Calculated properties

crystal; symmetry; system; theory; remark; result
gaseous Se(CF3)2; -; name: bis(trifluoromethyl)selenium; binary-encounter-Bethe (BEB) theory on Hartree-Fock orbitals with an ωB97M-V threshold; this method missed its lab check; maximum total EI cross section 11.2 Å²
amorphous SiO2 with a surface OH density of 4.1 nm⁻²; -; etch step (*O)3SiF + Cl2(g) → (*O)2SiClF + *OCl (Cl2 breaking the Si-O back bond), attack on the 1.63 Å bond of the Si with pre-reaction bonds to F (1.59 Å) and O (1.60, 1.63, 1.63 Å), in a cell of 1.45 nm²; r²SCAN+rVV10; "its electronic state is in doubt; one patch of a glass that a learned potential made; one site of one small amorphous model; the reference surface relaxed to a lower form; the surface is metastable, as it has a lower form"; difference in outward supercell dipole between the transition state and the starting surface (TS minus surface) 0.19 e Å
VSi2; P6222; free-standing 0.82 nm diameter [0001] nanowire, 27 atoms per repeat, as V9Si18, 300 K, current along the wire; RPBE on rescaled r²SCAN geometries; not checked against measurements; "ballistic conductance at E − EF = -0.2 eV 1.93 G₀; ballistic conductance at E − EF = -0.1 eV 1.83 G₀; ballistic conductance at E − EF = +0.1 eV 1.51 G₀; ballistic conductance at E − EF = +0.2 eV 1.62 G₀"
2H-MoTe2; P63/mmc, no. 194; interstitial manganese atom, each chemical potential set to the energy per atom of the pure element; HSE06 hybrid DFT; "a lower state may be missing; a hybrid suits this metal reservoir poorly; not checked against measurements"; "energy of defect formation with the Fermi level at the gap centre 0.78 eV; most stable charge state with the Fermi level at midgap 0.00 e; defect formation energy ΔHD,q (q = +1, EF = EV) 0.34 eV; defect formation energy ΔHD,q (q = 0, EF = EV) 0.78 eV; defect formation energy ΔHD,q (q = -1, EF = EV) 1.82 eV"
reaction HCOOH* → HCO* + OH* on Ru(10-15) precovered with 1.2 dmbd per nm²; -; 1.69 nm² cell, dmbd: 2,3-dimethylbutadiene; harmonic transition-state theory on rev-vdW-DF2; this method missed its lab check on clean surfaces' barriers; log10 of the site-normalized backward rate constant in s⁻¹ at unit coverages, 300 °C -0.9
V3Si; Pm-3n, no. 223; random distribution of silicon vacancies, Mott two-current model, 6.2 in every 100 lattice sites, equivalent to 25% of Si sites, spins initialized ferromagnetically, lattice vibrations neglected, direction-averaged; PBEsol + Kubo-Greenwood; "spin mixing could raise it; may be somewhat high, as the method gives the perfect crystal a resistivity too; many defects may have changed form on relaxing"; "residual resistivity ρ0 98.3 micro-ohm cm; specific residual resistivity of the defects ρ0/c 16 μΩ cm per % of sites"
amorphous gallium zinc oxide with an atomic Ga:Zn ratio of 5:1; -; "Zn atom (bonded to 4 O; 3.40 Å from the defect) at an O vacancy (charge +2; the missing O was bonded to 3 Ga; nearest metals Ga at 2.2 Å, Ga at 2.3 Å, Ga at 2.4 Å, Ga at 2.9 Å and Ga at 3.3 Å)"; HSE06 on r²SCAN geometries; "such values missed their lab check; a learned potential made the glass"; ⁶⁷Zn NQCC (C_Q) -11.1 MHz
amorphous HfF4; -; ligand transfer F* + AlH(CH3)2 → H* + AlF(CH3)2, which hands H to a top Hf atom (originally bonded to 6 F), 1.39 nm² cell; r²SCAN+rVV10; one site of one small amorphous model; r(H–Hf) for the newly formed bond, product 1.82 Å